DFT results

| Compound | Symmetry | Theory | Volume [Å³/atom] |
|---|---|---|---|
| C$_{15}$H$_{19}$AuClN$_3$O | P$\bar{1}$, #2 | r2SCAN+rVV10 | 9.2 |